According to DFT-PBEsol, RbLi2YCl6 (R-3, rhombohedral) (at 2 GPa) has a static k value of 6.6.

At the DFT-PBEsol level, LiNbSeO6 (R3, rhombohedral) shows a static k value of 40.7.